{"compound": "Pt2ZrSr", "system": "(110)-oriented slab, about 10 Å thick, orientation given in the ordered crystal's axes, with calcium in place of the outermost strontium", "method": "HSE06 hybrid DFT", "theoretical band gap [eV]": 0.0}
{"compound": "Al2GaMg2", "space_group": "P2/m", "system": "(001) surface plane, 13.8 Å thick layer", "method": "DFT (PBEsol)", "surface energy [J/m2]": 1.1}